* TiGeSi₂N₄O₂ in P1, #1: hybrid DFT (HSE06) (remark: doubtful: it includes the strain energy of another functional's geometry) E_mix (ref. GeSiN₂O and TiSiN₂O, both Cc) 9.760 meV/atom